Crystal & Space group & Case & Method & Remark & Result & measured \\
\hline
Au$_3$Cu$_3$Sn$_2$ & #47 & - & PET-OMat-S (machine-learned potential) & - & G$_{Hill}$ 15.39 GPa; polycrystalline Young's modulus (Hill) 43.86 GPa; Poisson's ratio ν$_H$ in the Hill approximation 0.425; polycrystalline longitudinal elastic wave velocity v$_l$ 3.093 km s⁻¹; transverse sound velocity v$_t$ of the polycrystalline aggregate 1.116 km s⁻¹; Debye characteristic temperature from elastic data 146.4 K & - \\
Si$_3$Ge$_4$ & #12 & under 4 GPa & SCAN & doubtful & CBM effective mass 0.26 m_0 & - \\
MnFePtNi5 & Amm2 & +3% uniaxial strain along [100] & SCAN+rVV10 & - & net magnetization 1.36 μB per atom & - \\
CsCl-type ruthenium monosilicide & - & - & DFT (LDA) & doubtful: it includes the strain energy of another functional's geometry & formation energy per atom -0.70 eV per atom & RuSi (phase not stated): formation enthalpy -67 kJ/mol, or -0.347 eV/atom (298 K) \\
Pb5ZnSTe5 & P3m1 & - & r2SCAN-L & doubtful: it includes the strain energy of another functional's geometry & formation energy per atom -0.37 eV per atom & - \\
Cu$_6$SnO$_8$ & #225 & under 1.5 GPa & DFT (r2SCAN) & - & a 9.121 Å; ρ$_{calc}$ 5.496 g/cc; average nearest-neighbour interatomic distance 1.929 Å; minimum distance from Sn to its nearest neighbors 2.214 Å; largest Sn–ligand distance in the first coordination shell 2.214 Å; volumetric change -0.952 % & - \\
lutetium dodecaboride (LuB$_{12}$) & #225 & - & PBEsol+D3(BJ)-ATM & - & D(E) averaged from about 0.4 eV below to about 0.4 eV above E$_F$ 0.073 states/eV per atom & - \\
U4ReOsAl6 & P-3m1 & +4.5% uniaxial strain along [0001] & PBEsol+SOC & - & net magnetization 0.55 μB per atom & - \\
MgHg$_2$Te$_3$ & #9 & - & WC & doubtful: it includes the strain energy of another functional's geometry & formation energy per atom -0.34 eV per atom & - \\
Zr$_2$VAg & #123 & - & LAK & - & calculated energy band gap 0.00 eV & - \\
Ta$_2$MoPd$_9$ & #123 & - & PBEsol+DMFT & - & calculated energy band gap 0.00 eV & - \\
sodium lanthanum titanate (NaLaTi$_2$O$_6$) & #146 & - & hybrid DFT (HSE06) & - & calculated smallest direct gap 3.907 eV; hole conductivity effective mass (directional harmonic mean) 2.332 m_0 & - \\
Nb$_5$WCo$_4$ & #123 & - & DFT (r2SCAN) & - & ρ$_{calc}$ 10.05 g/cc; average nearest-neighbour interatomic distance 2.662 Å; a 3.202 Å; length of lattice vector c 14.25 Å; average distance from the Nb site to its first coordination shell 2.830 Å & - \\
Cd$_3$HgS$_3$Se & #38 & - & DFT-PBEsol & - & a 4.175 Å; unit-cell parameter b 8.345 Å; length of lattice vector c 11.79 Å; ρ$_{calc}$ 5.765 g/cc; average nearest-neighbour interatomic distance 2.536 Å & - \\
BaAgLiSe$_2$ & #67 & - & DFT (LDA) & - & cell volume per atom 23.4 A^3/atom & - \\
BaCu$_2$O$_2$ & #141 & - & hybrid DFT (HSE06) & - & calculated smallest direct gap 2.684 eV & - \\